Calculations on Mn8Sn [I4/mmm] with r²SCAN+SOC yield a density of states within about 0.2 eV of the Fermi level of 1.004 states/eV per atom.